Simulation summary

SnGe₃O₈ (space group Cmmm), +2.4% axial strain in the [010] direction by PBE+D3 => calculated smallest direct gap 1.116 eV
Co₆HfZr₂Si₆ (space group C2/m), -0.8% (001) biaxial strain by CHGNet 0.3.0 (machine-learned potential) => V/N 13.4 Å³ per atom
In₈Te₂Se₃S₃ (space group P3m1) by PET-OMat-S+D3(BJ) (machine-learned potential) => lowest zone-center optical phonon frequency (negative if imaginary) 13.06 cm-1
V2CrAu (space group P4/mmm) by MACE-MPA-0 (machine-learned potential) (remark: doubtful: it relaxed to a cell whose proportions differ from the given one's by over 8%; without LO-TO splitting) => maximum zone-center phonon frequency (no LO-TO splitting) 216 cm-1
CsCl-type LaMg by r2SCAN => calculated band-gap energy 0.00 eV [observed: band gap = 0 eV (a metal, no gap)]
MgB₂Br₈ (space group P3̄m1) by rSCAN => calculated band-gap energy 2.46 eV
TaNbN₂ (space group P6̄m2) by PBE => enthalpy of formation -0.92 eV per atom
tungsten phosphide (space group I4₁md), +3% axial strain in the [100] direction by PBEsol => density of states within about 0.2 eV of the Fermi energy 0.523 states/eV per atom, average band velocity magnitude at EF 4.889 10⁵ m/s, strain energy 11.14 meV per atom, σ_uniaxial (tensile > 0) 8.344 GPa